Computed values

(101) face of α-cristobalite (SiO2) bearing 4.9 single silanols (≡Si–OH) per square nanometre, reaction O-Si(SiCl3)Cl2* + tBuOH → O-Si(SiCl3)Cl(OtBu)* + HCl (co-reactant's ligand exchange; following O-H* + Si2Cl6 → O-Si(SiCl3)Cl2* + HCl; the grafted Si is bonded to one O of the surface; SiCl3 = trichlorosilyl), in-plane supercell area of 1.63 nm²; r2SCAN+rVV10; energy of the slab's highest occupied state with respect to vacuum prior to reaction -7.78 eV; slab LUMO energy relative to vacuum before the reaction step -1.76 eV; vacuum-referenced highest occupied level of the reacted slab once any volatile product has desorbed -7.29 eV; slab ε_LUMO referenced to the vacuum level (after the step, any evolved gas removed) -1.46 eV